Q: What does r2SCAN+rVV10 give for the band of the rock of CH3 bonded to N (the 4th highest in wavenumber of 5 such; 4 modes per cell) at the reacting site after the step O-H* + SiMe2(NMe2)2 → O-SiMe(NMe2)2* + CH4 on (101) surface of α-cristobalite SiO2 with 4.9 Q³ silanols/nm² (in-plane cell area of 1.6 nm²) (remark: such values missed their lab check in r2SCAN+rVV10; the product may have lower forms)?
A: The harmonic wavenumber of the band's lowest mode is 1076 cm-1, the harmonic wavenumber of the band's highest mode is 1117 cm-1, the harmonic wavenumber (as seen by a field normal to the surface) is 1109 cm-1 and the harmonic wavenumber (as seen by a field parallel to the surface) is 1104 cm-1.

Task: estimate the r2SCAN+rVV10 result for the band of the Si-Cl stretch of Cl bonded to Si (2 modes per cell) at the reacting site after the step SiH2Cl2(g) → SiH2Cl* + Cl* (at an adatom and the nearest rest atom (bare Si and bare Si)) on clean Si(111)-2×2 with adatoms (in-plane cell area of 1.5 nm²) (remark: the product may have lower forms).
Answer: harmonic wavenumber of the band's lowest mode 530 cm-1, harmonic wavenumber of the band's highest mode 540 cm-1, harmonic wavenumber (as seen by a field normal to the surface) 539 cm-1 and harmonic wavenumber (as seen by a field parallel to the surface) 530 cm-1

Task: estimate the r2SCAN+rVV10 result for the band of the symmetric C-H stretch of CH3 bonded to N (3 modes per cell) at the reacting site after the step Hf(NEtMe)4 → Hf(NEtMe)3* + NEtMe* on clean (0001) surface of the β polymorph of Si3N4 (in-plane cell area of 1.5 nm²) (remark: such values missed their lab check in r2SCAN+rVV10; the product may have lower forms).
Answer: harmonic wavenumber of the band's lowest mode 2945 cm-1 and harmonic wavenumber of the band's highest mode 2985 cm-1

Q: What does r2SCAN+rVV10 give for the band of the symmetric C-H stretch of CH3 bonded to Si (3 modes per cell) at the reacting site after the step O-H* + SiMe3Cl → O-SiMe3* + HCl on hydroxyl-terminated monoclinic HfO2(-111) with 2.3 terminal and 2.3 bridged OH per nm² (in-plane cell area of 1.3 nm²) (remark: such values missed their lab check in r2SCAN+rVV10; the product may have lower forms)?
A: The harmonic wavenumber of the band's lowest mode is 2971 cm-1 and the harmonic wavenumber of the band's highest mode is 3009 cm-1.